Calculated properties

Pt7Sn3 [#12] / GGA-PBEsol / density of electronic states g(E) within roughly 0.2 eV on either side of the Fermi level: 0.255 states/eV per atom